DFT results

## Gd2Pt2Cd [No. 127], (201)-oriented surface
r²SCAN results
E_vac − E_F: 3.31 eV